{"compound": "Sn4Ge3Pb2Si", "space_group": "R3m", "method": "PET-OMAD-S (machine-learned potential)", "shear modulus (Hill average) [GPa]": 17.20, "Young's modulus (Hill average) [GPa]": 45.59, "elastic constant C11 [GPa]": 66.78, "elastic constant C12 [GPa]": 31.09, "elastic constant C13 [GPa]": 29.08, "elastic constant C33 [GPa]": 79.76}
{"compound": "Al2MgCa", "space_group": "Fm-3m", "method": "DFT (PBEsol)", "shear modulus (Hill average) [GPa]": 20.50, "Young's modulus (Hill average) [GPa]": 53.30, "elastic constant C11 [GPa]": 56.69, "elastic constant C12 [GPa]": 38.36, "elastic constant C44 [GPa]": 34.82, "Poisson's ratio (Hill average)": 0.300}